DFT results

Compound, Space group, System, Theory, Remark, Result
tetragonal Nb3MoRu2, "P4/mmm, no. 123", +1.5% uniaxial strain along [001], DFT-PBEsol, "doubtful: the k-mesh, or the interpolation on it, may be too coarse", density of states within about 0.2 eV of the Fermi energy 0.801 states/eV per atom
tetragonal BaNi3Si, "P4/nmm, no. 129", -, DFT-r2SCAN, -, density of states within about 0.2 eV of the Fermi energy 0.734 states/eV per atom; VRH shear modulus G 33.65 GPa; VRH-averaged elastic modulus E 89.98 GPa; second-order elastic constant C11 108.7 GPa; second-order elastic constant C12 80.66 GPa; second-order elastic constant C13 76.36 GPa
trigonal Al3NiPt, "P3m1, no. 156", -, DFT-HSE06, -, density of states within about 0.2 eV of the Fermi energy 0.173 states/eV per atom; VRH shear modulus G 85.34 GPa; VRH-averaged elastic modulus E 215.7 GPa; second-order elastic constant C11 250.6 GPa; second-order elastic constant C12 104.6 GPa; second-order elastic constant C13 84.16 GPa
Co7Ag, Fm-3m, -, LDA (VWN), -, density of states within about 0.2 eV of the Fermi energy 1.287 states/eV per atom; spin polarization P close to the Fermi level -78.05 %; largest atomic spin magnetic moment 1.674 μB
Mg5PdIn2, I4/mmm, -1% biaxial strain in the (001) plane, optB88-vdW, doubtful, density of states within about 0.2 eV of the Fermi energy 0.324 states/eV per atom
Co2Ni2Cu3, Imm2, -, DFT-r2SCAN, -, density of states within about 0.2 eV of the Fermi energy 0.740 states/eV per atom; spin polarization P close to the Fermi level -60.02 %; largest atomic spin magnetic moment 2.001 μB
trigonal MgCo2Zn3Si2, "P3m1, no. 156", -, DFT-r2SCAN, -, density of states within about 0.2 eV of the Fermi energy 0.241 states/eV per atom
rhombohedral Nb4W2RuCu, "R-3m, no. 166", -, DFT-HSE06, -, density of states within about 0.2 eV of the Fermi energy 0.447 states/eV per atom